First-principles data

Task: estimate the harmonic transition-state theory on rev-vdW-DF2 result for *SiH4 → *SiH3 + *H on Mo(110) predosed with fluorine to 7.1 atoms nm⁻² (1.12 nm² cell) (remark: this method missed its lab check on clean surfaces' barriers; the layer rearranges into a higher form than its reference, and a lower one may exist).
Answer: log10 of the reactive uptake coefficient at 300 °C, excluding site blocking by the layer 0.0

Task: estimate the harmonic transition-state theory on RPBE//rev-vdW-DF2 result for the reaction C2H2* → CHC* + H* on Rh(111) precovered with 4.0 CH3C per nm² (1.01 nm² cell) (remark: any barrier to entering the layer is left out).
Answer: log10 of the reactive uptake coefficient at 300 °C, excluding site blocking by the layer 0.0

Task: estimate the harmonic transition-state theory on optB88-vdW//rev-vdW-DF2 result for the reaction N2H4* → 2 NH2* on Ru(0001) precovered with 0.6 cymene per nm² (1.59 nm² cell, cymene: p-cymene) (remark: the same calculation in rev-vdW-DF2 missed its lab check on clean surfaces' barriers; any barrier to entering the layer is left out).
Answer: log10 of the reactive uptake coefficient at 300 °C, excluding site blocking by the layer 0.0

Task: estimate the harmonic transition-state theory on optB88-vdW//rev-vdW-DF2 result for the conversion of surface-bound NH3 to surface-bound NH2 and one H adatom on Ir(111) with acac preadsorbed at an areal density of 3.1 nm⁻² (1.61 nm² cell, acac: acetylacetonate) (remark: the same calculation in rev-vdW-DF2 missed its lab check on clean surfaces' barriers; the layer has a lower arrangement that the search missed; the layer rearranges into a lower form than its reference; the search may have missed a lower arrangement of the layer).
Answer: log10 of the reactive uptake coefficient at 300 °C, excluding site blocking by the layer -6.9